Relaxed structures from a DFT study of Si on Hf's site next to Y on Hf's site in HfSiO4 (I41/amd)

They can include metastable forms, forms that only their symmetry keeps from distorting, and reference structures, such as a clean host or a free molecule. Many lattices were held, and may come from another functional. Learned potentials proposed many of the starting structures, and made any amorphous part.

A supercell with the defect (28 Hf, 120 O, 31 Si and 1 Y atoms, charge -2, net moment 1 μB), relaxed in HSE06:
180
Lattice="9.8718 3.2906 8.9562 3.2906 -9.8718 -8.9562 -3.2906 9.8718 -8.9562" pbc="T T T"
O 0.032 0.438 -16.794
Si -0.004 1.645 -15.669
O 1.231 -1.621 -15.28
O 1.279 1.606 -14.699
Hf 3.256 1.638 -14.226
O 3.324 -0.44 -13.786
O 0.131 -0.37 -13.128
O 0.03 3.846 -13.032
Si 3.35 -1.643 -12.685
Si 0.315 1.197 -12.482
O 2.081 -4.941 -12.282
O 2.025 1.492 -12.28
O 4.454 1.652 -12.279
O 2.184 -1.637 -11.575
O 4.575 -1.64 -11.622
Hf 0.002 4.928 -11.251
Si 3.292 -4.934 -11.197
Si 3.261 1.616 -11.187
O 0.084 0.601 -10.859
O 6.573 0.426 -10.783
O 6.565 2.839 -10.789
O 0.034 3.067 -10.538
O 3.284 -6.15 -10.123
O 3.299 -3.727 -10.107
O 3.296 0.425 -10.095
O 3.217 2.851 -10.138
Hf 3.28 -8.221 -9.684
Hf 3.292 -1.654 -9.691
Si 6.572 1.635 -9.697
Si 0.006 1.749 -9.681
Hf 3.275 4.945 -9.704
O 5.374 -1.638 -9.282
O 5.356 4.907 -9.306
O 1.255 -1.643 -9.178
O -1.239 5.029 -9.249
O 1.246 5.041 -9.245
O 5.366 -4.936 -8.617
O 1.208 1.601 -8.589
O 5.351 1.633 -8.629
O 7.787 1.645 -8.619
O -1.21 8.221 -8.628
Hf 3.29 -4.945 -8.194
Si 6.587 -1.638 -8.204
Hf 3.279 1.642 -8.198
Si 6.557 4.924 -8.202
Si 0.004 4.963 -8.216
O 3.32 -7.01 -7.819
O 3.313 -2.858 -7.78
O 3.312 -0.422 -7.788
O 3.294 3.721 -7.801
O 3.329 6.155 -7.788
O 0 3.723 -7.152
O 6.507 3.692 -7.155
O 6.52 6.163 -7.16
O 6.577 -2.854 -7.125
O 6.596 -0.424 -7.125
O -0.003 6.153 -7.099
Hf 6.566 -4.933 -6.719
Si 3.294 -1.636 -6.71
Hf -0.009 1.639 -6.711
Hf 6.573 1.663 -6.707
Si 3.316 4.935 -6.711
Hf 0.013 8.224 -6.722
O 2.085 -4.932 -6.311
O 4.503 -4.922 -6.315
O 4.488 1.639 -6.304
O 2.065 1.653 -6.299
O 8.665 1.723 -6.294
O 2.088 8.216 -6.306
O 4.51 8.245 -6.306
O 8.536 4.909 -5.854
O 2.08 4.939 -5.651
O 8.654 -1.666 -5.639
O 2.07 -1.61 -5.643
O 4.513 -1.608 -5.635
O 4.51 4.928 -5.615
Si 3.296 -4.909 -5.208
Hf 6.58 -1.642 -5.222
Si 3.278 1.654 -5.22
Si 9.899 1.672 -5.239
Hf 0.008 4.94 -5.231
Hf 6.661 4.929 -5.187
Si 3.301 8.23 -5.224
O 6.55 -6.164 -4.806
O 6.58 -3.728 -4.819
O -0.016 0.437 -4.799
O 6.573 0.427 -4.81
O 6.525 2.838 -4.831
O -0.008 2.861 -4.814
O 0.022 7.013 -4.808
O 6.579 7.023 -4.815
O 3.284 -3.617 -4.214
O 9.866 0.417 -4.231
O 9.868 -3.725 -4.144
O 3.266 0.444 -4.14
O 3.265 2.868 -4.145
O 3.305 7.018 -4.147
O 3.299 9.447 -4.148
Si 6.576 -4.94 -3.734
Hf 3.287 -1.627 -3.726
Hf 9.874 -1.644 -3.736
Si 6.526 1.646 -3.73
Si -0.016 1.652 -3.725
Hf 3.304 4.942 -3.74
Si 6.587 8.226 -3.726
O 7.736 4.858 -3.356
O 7.794 -1.653 -3.325
O 1.198 -1.633 -3.319
O 5.372 -1.633 -3.316
O 1.213 4.943 -3.325
O 5.309 4.954 -3.263
O 7.799 -4.958 -2.667
O 5.3 1.642 -2.669
O 5.389 -4.884 -2.633
O 1.196 1.654 -2.647
O 7.697 1.667 -2.627
O 5.369 8.22 -2.649
O 7.78 8.261 -2.631
Hf 9.861 -4.961 -2.235
Si 6.587 -1.639 -2.237
Y 9.87 1.594 -2.191
Hf 3.268 1.655 -2.235
Si 6.581 4.928 -2.249
Hf 3.312 8.221 -2.23
O 3.29 -2.838 -1.853
O 9.879 -0.557 -1.852
O 9.867 -2.938 -1.805
O 3.285 -0.416 -1.813
O 3.267 3.726 -1.82
O 3.27 6.159 -1.817
O 6.605 -2.851 -1.154
O 6.579 -0.429 -1.153
O 6.607 6.148 -1.154
O 6.561 10.313 -1.152
O 6.55 3.732 -1.131
Si 3.293 -1.649 -0.753
Si 9.873 -1.718 -0.739
Hf 6.58 1.658 -0.747
Si 3.284 4.941 -0.747
Hf 6.603 8.23 -0.742
O 11.075 -4.961 -0.319
O 2.08 1.65 -0.337
O 4.505 1.657 -0.347
O 4.512 8.227 -0.327
O 8.615 1.661 -0.226
O 4.509 -1.66 0.33
O 11.087 -1.675 0.34
O 8.659 -1.65 0.337
O 8.656 4.884 0.339
O 4.497 4.955 0.334
Hf 6.592 -1.645 0.749
Si 3.298 1.649 0.735
Hf 6.575 4.936 0.737
Hf 6.582 11.541 0.74
Si 9.87 1.644 0.793
O 6.554 0.428 1.169
O 6.548 2.868 1.178
O 6.586 7.019 1.157
O 6.557 9.461 1.18
O 3.335 0.425 1.801
O 3.318 2.866 1.811
O 9.869 0.421 1.863
O 9.86 2.855 1.878
Hf 9.882 -1.665 2.248
Si 6.568 1.645 2.244
Si 6.58 8.232 2.24
O 5.355 4.941 2.654
O 7.785 4.941 2.65
O 5.358 1.642 3.331
O 7.782 1.644 3.326
O 7.799 8.215 3.314
Hf 9.868 1.642 3.742
Si 6.571 4.937 3.73
O 9.873 -0.427 4.159
O 6.574 3.715 4.803
Hf 6.558 1.64 5.222
O 8.639 1.643 5.639
O 8.642 4.935 6.308
Si 9.856 1.647 6.716
O 9.861 2.864 7.788
